Computed values

Compound, Symmetry, Functional, Bulk modulus [GPa]
Sn3Ge5Si2O20, "P2, No. 3", r²SCAN, 235
NiW2S4F2, "P-3m1, No. 164", r²SCAN, 43